Computed values

| formula | system | theory | remark | result |
|---|---|---|---|---|
| amorphous Ga-Zn oxide (Ga:Zn = 1:5) | Zn atom (neighbours O at 1.93, 1.94 and 1.95 Å; H at 1.68 Å; nearest metal Ga at 2.82 Å; 1.68 Å from the defect) at an O vacancy with one H 2.1 Å away (charge -1; as H on metal; the missing O was bonded to 1 Ga and 2 Zn; the metals nearest to the vacant site are Ga at 1.4 Å, Zn at 1.7 Å, Zn at 1.7 Å, Zn at 2.9 Å and Ga at 3.2 Å) | LAK on r2SCAN geometries | such values missed their lab check; a learned potential made the glass; metals trap two of the electrons, and in HSE06 such forms are almost never as stable as charge +1 | quadrupole coupling C_Q of ⁶⁷Zn 10.8 MHz; field-gradient asymmetry η 0.68 |
| amorphous Ga-Zn mixed oxide with a molar Ga-to-Zn ratio of 1:2 | Zn atom (bonded to 4 O at 1.86 to 2.30 Å), defect-free, quenched sample 6 | HSE06 on r2SCAN geometries | such values missed their lab check; a learned potential made the glass; the sign means little, as η is near 1 | quadrupole coupling C_Q of ⁶⁷Zn 42.4 MHz |
| amorphous In-Zn mixed oxide with a molar In-to-Zn ratio of 1:1 | Zn atom (bonded to 4 O at 1.92 to 2.03 Å) (the highest in coupling of 3 such), defect-free, quenched sample 7 | r²SCAN | such values missed their lab check; a learned potential made the glass | quadrupole coupling C_Q of ⁶⁷Zn 20.4 MHz; field-gradient asymmetry η 0.14 |
| amorphous multicomponent oxide with In, Ga and Zn cations in a mole ratio of 2:1:3 | Zn atom (bonded to 4 O; 3.16 Å from the defect) at an O vacancy with one H 2.2 Å away (charge -1; as H on metal; the missing O was bonded to 1 Ga and 2 Zn; the metals nearest to the vacant site are In at 1.6 Å, In at 1.8 Å, Ga at 2.5 Å, Zn at 2.6 Å and Zn at 3.2 Å) | r²SCAN | such values missed their lab check; a learned potential made the glass; the structure isn't a minimum in HSE06; metals trap two of the electrons, and in HSE06 such forms are almost never as stable as charge +1; includes a lasting rearrangement of the glass | quadrupole coupling C_Q of ⁶⁷Zn 20.4 MHz; field-gradient asymmetry η 0.57 |
| amorphous Ga-Zn mixed oxide with a molar Ga-to-Zn ratio of 1:1 | Zn atom (bonded to 4 O; 3.57 Å from the defect) at interstitial H (charge -1; as a hydroxyl; nearest metals Zn at 2.2 Å, Zn at 2.5 Å, Ga at 2.7 Å, Ga at 2.8 Å and Ga at 3.0 Å) | HSE06 on r2SCAN geometries | such values missed their lab check; a learned potential made the glass; metals trap two of the electrons | quadrupole coupling C_Q of ⁶⁷Zn 24.0 MHz |
| amorphous In-Zn mixed oxide with a molar In-to-Zn ratio of 1:5 | Zn atom (bonded to 5 O at 2.00 to 2.10 Å), defect-free, quenched sample 5 | r²SCAN | such values missed their lab check; a learned potential made the glass | quadrupole coupling C_Q of ⁶⁷Zn 7.0 MHz; field-gradient asymmetry η 0.20 |
| amorphous multicomponent oxide with In, Ga and Zn cations in a mole ratio of 1:3:6 | Zn atom (bonded to 4 O at 1.89 to 2.07 Å), defect-free, quenched sample 7 | HSE06 on r2SCAN geometries | such values missed their lab check; a learned potential made the glass | quadrupole coupling C_Q of ⁶⁷Zn 15.9 MHz |
| amorphous multicomponent oxide with In, Ga and Zn cations in a mole ratio of 2:1:2 | Zn atom (neighbours O at 1.91, 1.97, 2.00 and 2.07 Å; nearest metal Zn at 2.92 Å; 2.37 Å from the defect) at interstitial H (charge +1; as a hydroxyl; nearest metals Zn at 2.4 Å, Zn at 2.4 Å, In at 2.5 Å, In at 2.6 Å and Ga at 2.7 Å) | LAK on r2SCAN geometries | such values missed their lab check; a learned potential made the glass | quadrupole coupling C_Q of ⁶⁷Zn 24.2 MHz; field-gradient asymmetry η 0.40 |
| amorphous In-Zn mixed oxide with a molar In-to-Zn ratio of 1:2 | Zn atom (bonded to 4 O; 3.16 Å from the defect) at two interstitial H from a split H2 (charge 0; as one H on metal and a hydroxyl; the metals nearest to either H are Zn at 1.6 Å, Zn at 2.4 Å, Zn at 2.4 Å, Zn at 2.5 Å and In at 2.6 Å) | r²SCAN | such values missed their lab check; a learned potential made the glass | quadrupole coupling C_Q of ⁶⁷Zn -17.2 MHz; field-gradient asymmetry η 0.76 |
| amorphous Ga-Zn mixed oxide with a molar Ga-to-Zn ratio of 2:1 | Zn atom (bonded to 3 O and 1 H; to 4 O without the defect; 1.67 Å from the defect) at interstitial H (charge -1; as H on metal; nearest metals Zn at 1.6 Å, Zn at 1.7 Å, Zn at 2.8 Å, Ga at 3.0 Å and Zn at 3.1 Å) | r²SCAN | such values missed their lab check; a learned potential made the glass; usually not the lowest form at this charge; the sign means little, as η is near 1 | quadrupole coupling C_Q of ⁶⁷Zn -19.2 MHz; field-gradient asymmetry η 0.94 |
| amorphous In-Zn mixed oxide with a molar In-to-Zn ratio of 1:3 | Zn atom (bonded to 4 O; 3.05 Å from the defect) at interstitial H (charge -1; as H on metal; nearest metals Zn at 1.6 Å, In at 1.9 Å, Zn at 2.7 Å, Zn at 3.0 Å and Zn at 3.1 Å) | r²SCAN | such values missed their lab check; a learned potential made the glass; usually not the lowest form at this charge | quadrupole coupling C_Q of ⁶⁷Zn 24.6 MHz; field-gradient asymmetry η 0.60 |
| amorphous multicomponent oxide with In, Ga and Zn cations in a mole ratio of 1:1:4 | Zn atom (bonded to 4 O; to 5 O without the defect; 2.52 Å from the defect) at interstitial H (charge -1; as a hydroxyl; nearest metals Zn at 2.5 Å, Zn at 2.5 Å, In at 2.7 Å, Zn at 2.7 Å and Zn at 2.8 Å) | HSE06 on r2SCAN geometries | such values missed their lab check; a learned potential made the glass; metals trap two of the electrons, and in HSE06 such forms are almost never as stable as charge +1; includes a lasting rearrangement of the glass | quadrupole coupling C_Q of ⁶⁷Zn -15.9 MHz |